Calculated properties

When Sr2Pd3Sn4 in Fmmm is calculated with DFT-r2SCAN, the real part ε1 of the complex permittivity for 633 nm light is -5.5 and the ε″(633 nm) is 22.

We ran DFT-r2SCAN on CeNi in Cmcm and found that its real part ε1 of the complex permittivity for 633 nm light is -1.1 and its ε″(633 nm) is 24.

We ran DFT-r2SCAN on hexagonal NaZn4Sb3 in P6_3/mmc and found that its real part ε1 of the complex permittivity for 633 nm light is 18 and its ε″(633 nm) is 5.8.

When tetragonal Sr2Rh3As4 in P4mm is calculated with DFT-r2SCAN, the real part ε1 of the complex permittivity for 633 nm light is -2.1 and the ε″(633 nm) is 15.

We ran DFT-r2SCAN on cubic Pd2ZrGa in Fm-3m and found that its real part ε1 of the complex permittivity for 633 nm light is 3.1 and its ε″(633 nm) is 9.5.

When U2PtC2 in I4/mmm is calculated with DFT-r2SCAN, the real part ε1 of the complex permittivity for 633 nm light is 10 and the ε″(633 nm) is 15.

When CrMnRhGa in F-43m is calculated with DFT-r2SCAN, the real part ε1 of the complex permittivity for 633 nm light is 4.9 and the ε″(633 nm) is 21.

We ran DFT-r2SCAN on hexagonal CaIrO3 in P6_322 and found that its real part ε1 of the complex permittivity for 633 nm light is 3.3 and its ε″(633 nm) is 0.13.

We ran DFT-r2SCAN on tetragonal Hf3Pd2Cu in P4/mmm and found that its real part ε1 of the complex permittivity for 633 nm light is -9.8 and its ε″(633 nm) is 11.

When tetragonal MgPt6Zn in P4/mmm is calculated with DFT-r2SCAN, the real part ε1 of the complex permittivity for 633 nm light is -6.8 and the ε″(633 nm) is 24.

When cubic ScPdAg2 in F-43m is calculated with DFT-r2SCAN, the real part ε1 of the complex permittivity for 633 nm light is -1.0 and the ε″(633 nm) is 2.6.

When HfTiAl in P63/mmc is calculated with DFT-r2SCAN, the real part ε1 of the complex permittivity for 633 nm light is 3.6 and the ε″(633 nm) is 21.

When tetragonal Zr5Ru3 in P4/mmm is calculated with DFT-r2SCAN, the real part ε1 of the complex permittivity for 633 nm light is 7.9 and the ε″(633 nm) is 25.

We ran DFT-r2SCAN on tetragonal Sr5Ag2Au in I4/mcm and found that its real part ε1 of the complex permittivity for 633 nm light is -9.4 and its ε″(633 nm) is 8.2.

We ran DFT-r2SCAN on orthorhombic YSn2 in Cmmm and found that its real part ε1 of the complex permittivity for 633 nm light is -3.6 and its ε″(633 nm) is 20.

When orthorhombic CaScIn in Pnma is calculated with DFT-r2SCAN, the real part ε1 of the complex permittivity for 633 nm light is -3.4 and the ε″(633 nm) is 20.

We ran DFT-r2SCAN on orthorhombic Li4Ba2GeSi in Pmm2 and found that its real part ε1 of the complex permittivity for 633 nm light is 9.4 and its ε″(633 nm) is 14.

When tetragonal Ni8Si in I4/mmm is calculated with DFT-r2SCAN, the real part ε1 of the complex permittivity for 633 nm light is -11 and the ε″(633 nm) is 21.

We ran DFT-r2SCAN on hexagonal Hf6CuTe2 in P-62m and found that its real part ε1 of the complex permittivity for 633 nm light is 1.7 and its ε″(633 nm) is 17.

When Ti2NbIr in Fm-3m is calculated with DFT-r2SCAN, the real part ε1 of the complex permittivity for 633 nm light is 2.7 and the ε″(633 nm) is 22.

We ran DFT-r2SCAN on orthorhombic Sc3ZrCo2 in Pmc2_1 and found that its real part ε1 of the complex permittivity for 633 nm light is 2.9 and its ε″(633 nm) is 21.

When monoclinic Ir2Ge5 in C2/c is calculated with DFT-r2SCAN, the real part ε1 of the complex permittivity for 633 nm light is 6.9 and the ε″(633 nm) is 16.

We ran DFT-r2SCAN on orthorhombic Cr2IrAl2B2 in Cmmm and found that its real part ε1 of the complex permittivity for 633 nm light is 6.8 and its ε″(633 nm) is 19.

We ran DFT-r2SCAN on orthorhombic SrCuGe2 in Cmcm and found that its real part ε1 of the complex permittivity for 633 nm light is 0.65 and its ε″(633 nm) is 11.